Q: What does r2SCAN+U give for Hg2MnUO6 (P2_1/c, No. 14)?
A: The enthalpy of formation is -1.91 eV per atom.

Task: estimate the DFT-r2SCAN result for rock-salt CdTe (Fm-3m).
Answer: magnetic moment per atom 0.00 Bohr magnetons per atom

Task: estimate the DFT-r2SCAN result for Y2Rh3Sn5 (Ibam).
Answer: enthalpy of formation -0.68 eV per atom

Q: What does r2SCAN+rVV10 give for Na3ThCl6F (P6_3mc, No. 186)?
A: The cell volume per atom is 22.5 Å3/atom.

Task: estimate the DFT-r2SCAN result for SrMnCuAs2 (I-4m2).
Answer: modulus of rigidity 26 GPa and E 68 GPa

Q: What does DFT-r2SCAN give for inverse spinel copper(II) gallate (Imma, No. 74)?
A: The maximum on-site magnetic moment is 0.68 Bohr magnetons, the saturation magnetisation μ_0M_s is 0.00 T and the ferromagnetic stabilization energy relative to the lowest competing magnetic order is -3 meV per magnetic atom.

Task: estimate the r2SCAN+rVV10 result for Li2LuYTe4 (P-3m1, No. 164).
Answer: magnetic moment per atom 0.00 Bohr magnetons per atom

Task: estimate the DFT-PBE result for Ca5La4C (R3m, No. 160).
Answer: mass density 3.50 g/cc, signed distance to the hull of all other phases (positive above) 21 meV per atom, atomization energy per atom 3.45 eV per atom and DOS(E_F) 1.19 per eV per atom